Simulation summary

one-shot HSE06 on r2SCAN+rVV10 orbitals and geometries gives a free-standing (010) slab of polar orthorhombic (Pca21) ZrO$_2$ with 6 cation layers (c is the polar axis, 2×1 cell, bare, 1 La substituting Zr plus 1 interstitial H atom(s) per 54 Å² cell, in the second cation layer) (remark: not checked against measurements; the k-mesh can miss a band edge) an ionisation potential of the dopant-side surface of 8.69 eV, an ionization potential on the side away from the dopants of 8.76 eV, an E$_{vac}$ − E$_{CBM}$ at the surface near the dopants of 3.49 eV, an EA (far face) of 3.56 eV and a theoretical energy band gap (counting any surface states) of 5.20 eV.
r2SCAN+rVV10 predicts that a bilayer of H-WSeTe (Se-W-Te from the bottom) sliding from AbA BcB to AbA CaC stacking (registry given bottom first, anions in caps) (remark: not checked against measurements) has an activation energy for sliding away from AbA CaC stacking of 12.39 meV per unit cell and a peak interlayer shear stress (out of AbA BcB stacking) of 464 MPa.
PBEsol on HSE06 geometries gives a $\mathrm{Hg_{Ge}}$ center in rutile germanium(IV) oxide (charge 0, spin 1, about D2h symmetry, nucleus: Hg with 6 O at 2.06 to 2.08 Å, part of the defect and with the most spin) a net spin within the atom's Voronoi cell of 0.501 electrons.
RPBE on rescaled r2SCAN geometries gives a $\mathrm{Cl_{i}}$ center in hafnium(III) nitride (HfN) (space group Fm-3m) (most stable, Cl replaces an N atom and kicks it out, 4 N and 6 Hf around Cl, host N displaced off lattice sites, μ_Cl from HCl decomposing to give off H$_2$) (remark: not checked against measurements; the small cell strains the interstitial, raising its energy) a dissolution energy neglecting zero-point vibrations of 8.33 eV and a solution energy with zero-point vibrational energy (ZPVE) evaluated at the r2SCAN level of 8.35 eV.
LC-ωPBE-D3(BJ)/SMD//B3LYP-D4 gives the aqueous cleavage of the Si-O bond of Si(OH)3-OB(OH)3⁻ (a cluster model of borosilicate glass) by H3PO4 with H3O⁺ (3 explicit H2O added, c(etchant) = 1 mol/L, etchant parts already associated, a second alternative to the lowest path, associative) (remark: this method missed its lab check) an overall free-energy barrier ΔG‡ (25 °C, largest climb from the reactants or any earlier minimum) of 54.5 kJ mol⁻¹.
PBEsol on r2SCAN+rVV10 geometries gives a cell of 16 CaO formula units in the NaCl structure with 1 Zn substituting for Ca (SG I4mm, σ$_{ij}$ = 0, pseudocubic a ≤ b ≤ c) (remark: not checked against measurements; functionals give different space groups) an avg. O Born effective charge (BEC, aa component) of -2.37 e, a mean O BEC along b of -2.37 e and an avg. O Born effective charge (BEC, cc component) of -2.37 e.
ωB97M-V with measured sublimation enthalpies and rev-vdW-DF2's formation energy of the solid predicts that the reaction Sc(Me-amd)Cp2(g) + 27/5 Al(CH3CH(CH2)CH3)3(g) → Al3Sc(s) + 12/5 AlCp(g) + 81/5 CH3C(CH2)CH3(g) + 2 HCN(g) + 53/5 H2(g) (Me-amd: N,N'-dimethylacetamidinate) (remark: this method missed its lab check) has an enthalpy change of the reaction at 298 K of 18.37 eV.
LAK on r2SCAN geometries gives an O atom (bonded to 4 In; 3.74 Å from the defect) at interstitial H (charge +1; as a hydroxyl; nearest metals In at 2.6 Å, In at 2.6 Å, In at 2.6 Å, In at 2.7 Å and In at 2.8 Å) in In$_2$O$_3$ in the amorphous state (remark: such values missed their lab check; a learned potential made the glass) a nuclear quadrupole coupling constant C_Q of ¹⁷O of 1.35 MHz.
rev-vdW-DF2 gives Ir(CH3NC(CH3)NCH2)(CO)2 adsorbed on Ir(111) precovered with 23.6 B per nm² (1.61 nm² cell) (remark: this method missed its lab check on clean surfaces; the surface itself rearranges; the search may have missed a lower arrangement of the layer) an E$_{form}$ (ref. Ir(s), CH$_4$(g), NH$_3$(g), H$_2$O(g), H$_2$(g)) of 4.27 eV and an adsorption energy penalty vs. the clean surface (positive = weaker binding) of -1.58 eV.
r2SCAN gives Rh migration by the vacancy mechanism in IrSi (space group Pnma) (starting from Rh on Si's site and a vacancy of Si, whose lowest pair has Rh moved to Ir's site, axes b < a < c) (remark: not checked against measurements; an upper bound; activation energies built on it missed their lab check) an energy barrier for migration parallel to [010] of 0.79 eV, an E$_m$ (3D), upper bound of 1.96 eV and a peak energy of the highest impurity–vacancy exchange step, measured from the most strongly bound impurity–vacancy pair of 0.26 eV.
optB88-vdW//rev-vdW-DF2 gives the surface step Rh(acac)3* → Rh(acac)2* + acac* on a slab of Rh(111) carrying 5.7 preadsorbed CO per nm² (1.57 nm² cell, acac: acetylacetonate) (remark: the same calculation in rev-vdW-DF2 missed its lab check on clean surfaces' barriers; the saddle has no imaginary mode on a rigid slab; DFT didn't follow the whole path) an energy barrier for the surface reaction from the adsorbed initial state of 1.37 eV.
r2SCAN molecular dynamics gives a recoiling W atom in WSe2 (2H polytype, bonded to 6 Se, 150-atom cell at 0 K, at r2SCAN+rVV10's lattice, kicked along [-1 0.5 0.5 0.29], 24° from pointing at a bonded neighbour, on a line that passes 1.0 Å from the Se atom 2.3 Å ahead) a maximum kinetic energy of any atom other than the PKA at a recoil energy of 29.7 eV of 12.5 eV, a maximum kinetic energy of any atom other than the PKA at a recoil energy of 32.6 eV of 13.8 eV and a maximum kinetic energy of any atom other than the PKA at a recoil energy of 35.7 eV of 15.1 eV.
ωB97M-V/SMD//B3LYP-D4 gives H$_2$PO$_4$⁻ attack on SiF$_3$-OH in aqueous solution with Si–O bond cleavage (3 additional explicit water molecules, 1 M etchant, associative mechanism) (remark: this method missed its lab check; in ωB97M-V/SMD it lies below a neighboring minimum, so is no barrier from that side) a Gibbs energy ΔG of transition state 2 (transfer of hydrogen) relative to the infinitely separated reactants at 25 °C of 7.1 kJ mol⁻¹.
HSE06 gives Mg on Si's site next to O on C's site in 4H-SiC (space group P63mc) (in its lowest form at each charge) (remark: not checked against measurements) a ΔE$_{form}$ at ε$_{vol}$ = -1.5% (hydrostatic), q = -1, E$_F$ at VBM of 155 meV, a ΔE$_{form}$ at ε$_{vol}$ = +1.5% (hydrostatic), q = -1, E$_F$ at VBM of -160 meV, a formation energy at -2% (001) biaxial strain relative to the unstrained crystal, charge state -1, Fermi level at the valence band maximum of 179 meV, a formation energy at +2% (001) biaxial strain relative to the unstrained crystal, charge state -1, Fermi level at the valence band maximum of -396 meV, a change in defect formation energy at -1% strain under uniaxial stress along [100] for charge state -1, most favorable orientation, Fermi level at the VBM of -37 meV and a change in defect formation energy at +1% strain under uniaxial stress along [100] for charge state -1, most favorable orientation, Fermi level at the VBM of -107 meV.
RPBE on r2SCAN geometries gives Sb_i in amorphous TiN (largest interstitial voids as initial sites, relaxed, arithmetic mean over sites) (remark: the same calculation in r2SCAN missed its lab check; a learned potential made the glass; other atoms move most in some hops; some hops don't start from their lowest state; the glass settled further at some sites; an estimate, as the glass settled further at some sites; single hops understate the barrier to diffusion) an E$_{sol}$(TS) of the lowest-barrier hop, ref. bulk Sb of 4.16 eV.
HSE06 on r2SCAN geometries gives an O atom (bonded to 1 Ga and 3 Zn; 3.58 Å from the defect) at interstitial H (charge +1; as a hydroxyl; nearest metals Zn at 2.5 Å, Ga at 2.7 Å, In at 2.8 Å, Zn at 3.0 Å and Zn at 3.1 Å) in a-InGaZnO (In:Ga:Zn = 1:3:6) (remark: such values missed their lab check; a learned potential made the glass; the sign means little, as η is near 1) a nuclear quadrupole coupling constant C_Q of ¹⁷O of -2.93 MHz.
HSE06 + one-dimensional multiphonon theory predicts that Hf on In's site next to interstitial O in InGaZnO4 (space group P2/m) (with its cations ordered, on the In site with 6 O neighbours at a mean 2.19 Å, net spin 1 μB at charge 0 and 0 μB at charge -1) (remark: one charge is never the lowest (negative U); from an extrapolated curve; other routes probably dominate; such values missed their lab check badly, and real capture can be far faster) has a hole capture cross section by direct multiphonon emission at 300 K for the defect in charge state -1 of 2.2e-17 cm², a hole capture cross section by direct multiphonon emission at 150 K for the defect in charge state -1 of 9.4e-18 cm², a hole capture cross section by direct multiphonon emission at 450 K for the defect in charge state -1 of 5.7e-17 cm², a hole capture coefficient C$_p$ at 300 K by direct multiphonon capture, initial charge state -1 of 1.8e-10 cm³/s and a local Arrhenius activation energy of the cross-section for capturing a hole at charge -1, near 300 K of 0.05 eV.
r2SCAN-D4/SMD//B3LYP-D4 with 12 explicit outer waters gives the formation of [Ta(C$_2$H$_2$O$_3$)(OH)$_4$]⁻ and 2 H$_2$O from [TaO(OH)$_4$(H$_2$O)]⁻ and C$_2$H$_4$O$_3$ in water (ligand, in any protonation state: glycolate) (remark: not checked against measurements, and ωB97M-V/SMD's mean absolute error on binding constants is 2.5 log units) a logarithmic equilibrium constant log K at 25 °C of 10.3.
r2SCAN+rVV10 predicts that the reaction O-H* + AlMe3 → O-AlMe2* + CH4 (first ligand exchange) on Si(111), with one OH on each top Si atom (1.15 nm² cell) (remark: its k-points omit Γ, so the gap may be too wide) has an energy of the slab's lowest unoccupied state relative to the vacuum level after reaction and removal of any gas-phase product of -3.66 eV.
HSE06 on r2SCAN geometries predicts that an O atom (bonded to 3 Ga; 2.63 Å from the defect) at an O vacancy holding one H (charge +1; as H on metal; the missing O was bonded to 3 Ga; nearest metals Ga at 1.6 Å, Ga at 2.8 Å, Ga at 3.0 Å, Ga at 3.1 Å and Ga at 3.3 Å) in Ga$_2$O$_3$ in the amorphous state (remark: such values missed their lab check; a learned potential made the glass) has a nuclear quadrupole coupling constant C_Q of ¹⁷O of 5.47 MHz.
RPBE at r2SCAN's lattice predicts that a $\mathrm{O_{As}}$-$\mathrm{v_{Al}}$ pair in aluminium arsenide (AlAs) (charge -2, C3v symmetry, local vibrational mode: the 3rd highest of 4, in a phonon gap) (remark: its lab check passed, but had no case like this) has an ω$_{harm}$ (64-site cell, 1 k-point) of 265 cm-1.
r2SCAN molecular dynamics gives the recoil ejection of Ga(OH) from the surface of GaAs(110) terminated by one OH per surface Ga atom and one H per surface As atom (T = 0 K, supercell area 1.35 nm², one trajectory following a 6.641 eV outward normal recoil of the whole Ga(OH) species, with its Ga atom 1.94 Å deeper than the topmost atom and 3 Ga–As bonds to the surface) (remark: may be off, as the trajectory didn't conserve energy well) a greatest atomic displacement in the substrate at the instant the recoiling Ga(OH) escapes of 1.17 angstrom.
PBEsol on r2SCAN geometries gives Ag_i in amorphous HfO$_2$ (net charge 0, mean of per-cell minimum-energy sites) (remark: not checked against measurements; a learned potential made the glass; an electronic state is unsure; the glass settled further in some cells) a heat of solution relative to bulk Ag of 2.31 eV and a solution energy relative to a free Ag atom of -0.78 eV.
r2SCAN predicts that Te-site-doped CdTe (F-43m) with 2.3×10²⁰ P atoms per cm³ (1.56% of that sublattice) (periodically repeated neutral impurities, r2SCAN+rVV10 lattice of the pure host) (remark: the same calculation in HSE06 missed its lab check) has a relative change in the optical effective mass due to spin-orbit coupling for the undoped host at the same hole density in the rigid-band approximation of 2 %.